First-principles data

orthorhombic Ba₂SrS₃ (100) (space group Immm), 11.0 Å thin film / HSE06 / E_vac − E_CBM 1.64 eV
W₂Mo₃Se₁₀, tellurium at the selenium position (site 2 of 5) in a sheet, 1 in every 20 substituted / PBEsol (remark: doubtful) / E_vac − E_CBM 3.62 eV
hexagonal Ca₃SeC₃ (112̄0) (space group P6̄m2), 8.1 Å thin film / sX-LDA / E_vac − E_CBM 2.36 eV
rhombohedral In₂Ga₃PSb₄ (112̄0) (space group R3m), 6.5 Å thin film / HSE06 / E_vac − E_CBM 4.39 eV
CdZn2S2Se (space group P63mc), (10-10) surface, 3.4 Å film / HSEsol / E_vac − E_CBM 3.19 eV
hexagonal BaPdO₃ (101̄0) (space group P6₃mc), 14.7 Å thin film / PBEsol / E_vac − E_CBM 2.43 eV
rhombohedral MgCd₂ZnS₄ (112̄0) (space group R3m), 6.0 Å thin film / HISS / E_vac − E_CBM 3.32 eV
tetragonal Ag₂CdSiS₄ (100) (space group I4̄2m), 13.8 Å thin film / r2SCAN / E_vac − E_CBM 5.17 eV
orthorhombic LiCaSb (001) (space group Pnma), 4.1 Å thin film / PBEsol / E_vac − E_CBM 2.06 eV
tetragonal ScAsS (100) (space group P4/nmm), 7.3 Å thin film / PBEsol / E_vac − E_CBM 4.38 eV
trigonal InAl₃As₂Sb₂ (112̄0) (space group P3m1), 10.6 Å thin film / MS-B86bl / E_vac − E_CBM 3.74 eV
orthorhombic Rb₂NiS₂ (010) (space group Immm), 10.7 Å thin film / r2SCAN / E_vac − E_CBM 3.46 eV